Calculated properties

With r²SCAN, we obtain for a (10-12)-oriented hexagonal Ga3Ti10Sb3 surface (space group P-62m) a surface energy of 1.6 J/m².
With r2SCAN+rVV10, we obtain for a (011)-oriented orthorhombic CdSr2As2 surface (space group Cmc21) a surface energy of 0.8 J/m².